Ru at the fcc Cu Σ19(331)[1-10] symmetric tilt grain boundary, one solute atom per 1.11 nm² | RPBE (remark: only its sign in r2SCAN was checked against measurements) | Rice-Wang change in work of separation per solute atom, solute at its most stable site on either fracture surface (negative if embrittling): 0.13 eV
Pd segregated at the Σ5 (310)[001] symmetric tilt grain boundary in bcc Mo, one solute atom per 0.78 nm² | r²SCAN (remark: only its sign was checked against measurements) | Rice-Wang change in work of separation per solute atom, solute at its most stable site on either fracture surface (negative if embrittling): -1.12 eV | change in work of separation per unit area (solute at its most stable site on either fracture surface): -0.23 J m-2